First-principles data

## ScAl4Ti5N10 (space group P3m1, no. 156)
DFT-r2SCAN results
net magnetic moment μ: 0.00 μB/atom